Computed values

| Formula | Symmetry | Functional | Maximum ρλ over the transport axes [×10⁻¹⁶ Ω m²] |
|---|---|---|---|
| PdPt3Te8 | C2/m | r2SCAN+rVV10 | 23.1 |
| PdRhZn2 | P4/mmm | r2SCAN meta-GGA | 16.4 |
| Ag6ScZr | Pmm2 | r2SCAN meta-GGA | 22.9 |
| Al16Ba2Pt9 | Immm | r2SCAN meta-GGA | 49.6 |